Computed values

a cubic KF(100)/rhombohedral LiRhO₂(0001) stack was studied in r²SCAN+rVV10, where its W_sep equals 0.682 J m⁻², its minimum atom–atom distance between film and substrate equals 1.79 angstrom and its interface dipole equals -0.151 eV.
Within r²SCAN+rVV10, Fm-3m TaC(100) on P63/mmc La(0001) is found to have a W_sep of 2.57 J m⁻², a minimum atom–atom distance between film and substrate of 2.59 angstrom and a work function of TaC minus that of La of 0.322 eV.
Within r²SCAN+rVV10, P63/mmc InSe(0001) on P63/m Ca5P3O12F(11-20) is found to have a W_sep of 0.274 J m⁻², a minimum atom–atom distance between film and substrate of 2.89 angstrom and an interface dipole of 0.214 eV.
a rhombohedral LaCuO₃(112̄0)/hexagonal WB₂(0001) stack was studied in r²SCAN+rVV10, where its W_sep equals 5.80 J m⁻², its minimum atom–atom distance between film and substrate equals 2.08 angstrom and its work function of LaCuO₃ minus that of WB₂ equals 0.879 eV.
Within r²SCAN+rVV10, Pm-3m NiAl(110) on Pm-3m BaSnO3(100), fit 2 (remark: this method failed a lab check: work of separation) is found to have a W_sep of 2.21 J m⁻².
Within r²SCAN+rVV10, an orthorhombic Ni₂Ge(001)/hexagonal GaN(112̄0) stack (remark: this method failed a lab check: work of separation) is found to have a W_sep of 2.17 J m⁻².
a cubic CaF₂(110)/tetragonal AlGaAs₂(100) [zincblende (110)] stack was studied in r²SCAN+rVV10, where its W_sep equals 1.21 J m⁻², its minimum atom–atom distance between film and substrate equals 1.81 angstrom and its interface dipole equals -2.59 eV.
F-43m ZnS(110) on P42/mnm SnO2(100) was studied in r²SCAN+rVV10, where its W_sep equals 0.388 J m⁻², its minimum atom–atom distance between film and substrate equals 2.03 angstrom and its interface dipole equals -0.374 eV.
Within r²SCAN+rVV10, P63mc BeO(10-10) on I4/mcm TlSe(211), fit 2 is found to have a W_sep of 0.584 J m⁻², a minimum atom–atom distance between film and substrate of 2.47 angstrom and an interface dipole of 0.0552 eV.
a hexagonal Mg(101̄0)/orthorhombic W₂C(010) stack was studied in r²SCAN+rVV10, where its W_sep equals 3.24 J m⁻² and its minimum atom–atom distance between film and substrate equals 2.09 angstrom.
a hexagonal Zn(0001)/hexagonal GaN(101̄0) stack was studied in r²SCAN+rVV10 (remark: this method failed a lab check: work of separation), where its W_sep equals 1.32 J m⁻².
Within r²SCAN+rVV10, I41/a SrWO4(001) on Pnma Sb2S3(100) is found to have a W_sep of 0.268 J m⁻², a minimum atom–atom distance between film and substrate of 2.75 angstrom and an interface dipole of 0.0641 eV.